Calculated properties

When the reaction Sn (second layer) + Si (top layer) → Sn (top layer) + Si (second layer) (direct exchange between the top two layers; the two bonded atoms swap places directly, with no adatom or vacancy to help) on clean Si(001)-2x1 (2.36 nm² simulation cell) is calculated with RPBE//r2SCAN+rVV10 (remark: not checked against measurements; a bare dimer is flat rather than buckled in some state), the reaction energy ΔE is -0.49 eV and the energy of reaction to the product, lowest-energy site found is -0.78 eV.
When the aqueous oxidation of the Si-H bond of Si(AsH2)(SiH3)(OH)-H (a cluster model of silicon with arsenic) by peracetic acid (3 further explicit waters, etchant at 1 mol/L, one-step oxidation) is calculated with PBE0-D3(BJ)/SMD//B3LYP-D4 (remark: this method missed its lab check), the ΔG of the reactant complex vs. separated reactants (25 °C) is 13.2 kJ/mol, the Gibbs energy of the transition state relative to the separated reactants (Si-O forms, H-O forms, Si-H breaks, O-O breaks and H transfer, 25 °C) is 94.2 kJ/mol and the ΔG_PC relative to isolated reactants (T = 25 °C) is -426.3 kJ/mol.
We ran scalar-relativistic r2SCAN on an isolated pair of neutral Ar and Ge atoms (lowest electronic state found, classical scattering by the repulsive part of the potential, by centre-of-mass energy) (remark: not checked against measurements) and found that its momentum transfer cross-section σ_mt at a collision energy of 100 eV is 3.73 Å², its momentum transfer cross-section σ_mt at a collision energy of 300 eV is 2.12 Å², its momentum transfer cross-section σ_mt at a collision energy of 1000 eV is 1.06 Å² and its momentum transfer cross-section σ_mt at a collision energy of 3000 eV is 0.514 Å².
When GaN in the flat-layer P6_3/mmc-type hexagonal structure (planarity imposed), 8.33% of cation sites occupied by B (epitaxial constraint: wurtzite-phase (0001), biaxial strain +2%, single quasirandom configuration, Ga44B4N48) is calculated with DFT-PBEsol (remark: not checked against measurements), the a is 3.192 angstrom and the lattice parameter c is 5.008 angstrom.